First-principles data

Crystal & Symmetry & Case & Method & Remark & Result \\
\hline
monoclinic ZrO2 & P21/c & N on O's site next to a vacancy of O & HSE06 & - & metastable (2+/+) charge transition level above the VBM 1.15 eV; metastable (2+/+) charge transition level below the CBM 4.06 eV \\
HfO$_2$ & Pca2$_1$, orthorhombic & Al substitutional on Hf adjacent to a Mg substitutional on Hf (Al$_{\mathrm{Hf}}$–Mg$_{\mathrm{Hf}}$) & r2SCAN & - & metastable (2-/3-) charge transition level above the VBM 0.86 eV \\
HfZrO4 & Pc & vacancy of Hf next to interstitial H, an ordered alloy & HSE06 & v_Hf–H_i(-5) may not be converged & metastable (4-/5-) charge transition level above the VBM 4.08 eV; metastable (4-/5-) charge transition level below the CBM 1.51 eV \\
alpha-quartz SiO$_2$ & P3$_2$21, trigonal & C substitutional on O adjacent to a F substitutional on O (C$_{\mathrm{O}}$–F$_{\mathrm{O}}$) & r2SCAN & C_O–F_O(+1) has rearranged away from the named sites & metastable (2+/+) charge transition level above the VBM -0.11 eV \\
wurtzite ZnO & P63mc & Cu on Zn's site next to N on O's site & HSE06 & - & metastable (2+/+) charge transition level above the VBM 0.94 eV; metastable (2+/+) charge transition level below the CBM 1.60 eV; metastable (+/0) charge transition level above the VBM 0.58 eV; metastable (+/0) charge transition level below the CBM 1.95 eV \\
alpha-Al$_2$O$_3$ & - & C substitutional on Al adjacent to a Ca substitutional on Al (C$_{\mathrm{Al}}$–Ca$_{\mathrm{Al}}$) & HSE06 & C_Al–Ca_Al(-4) has rearranged away from the named sites; the host may rearrange around C_Al–Ca_Al(-4); C_Al–Ca_Al(-4) may not be converged & metastable (4-/5-) charge transition level above the VBM 7.50 eV; metastable (4-/5-) charge transition level below the CBM 0.60 eV \\
cubic Sc$_2$O$_3$ & - & Zr substitutional on Sc adjacent to a H interstitial defect (Zr$_{\mathrm{Sc}}$–H$_{\mathrm{i}}$) & HSE06 & - & metastable (-/2-) charge transition level above the VBM 5.37 eV; metastable (-/2-) charge transition level below the CBM 0.33 eV \\
zinc-blende CdTe & F-43m & Ag on Cd's site next to a vacancy of Te & r2SCAN & - & metastable (0/-) charge transition level above the VBM 0.42 eV \\
B1 MgO & - & F substitutional on O adjacent to a F substitutional on O (F$_{\mathrm{O}}$–F$_{\mathrm{O}}$) & HSE06 & - & metastable (2+/+) charge transition level above the VBM 6.01 eV; metastable (2+/+) charge transition level below the CBM 0.53 eV; metastable (+/0) charge transition level above the VBM 5.97 eV; metastable (+/0) charge transition level below the CBM 0.57 eV \\
bixbyite In2O3 & Ia-3 & Si on In's site next to a vacancy of In & r2SCAN & - & metastable (0/-) charge transition level above the VBM 1.43 eV; metastable (-/2-) charge transition level above the VBM 0.91 eV \\
zircon-type HfSiO$_4$ & - & Al substitutional on Si adjacent to an Y substitutional on Hf (Al$_{\mathrm{Si}}$–Y$_{\mathrm{Hf}}$) & PBE0 & the host may rearrange around Al_Si–Y_Hf(+1) & metastable (+/0) charge transition level above the VBM 0.89 eV \\
BN & F$\bar{4}$3m, cubic & Si substitutional on B (Si$_{\mathrm{B}}$) & HSE06 & - & metastable (+/0) charge transition level above the VBM 5.76 eV; metastable (+/0) charge transition level below the CBM 0.03 eV; metastable (0/-) charge transition level above the VBM 5.70 eV; metastable (0/-) charge transition level below the CBM 0.09 eV \\